Calculated properties

A nanosheet of InBCO was studied in DFT-r2SCAN, where its calculated band gap equals 1.06 eV.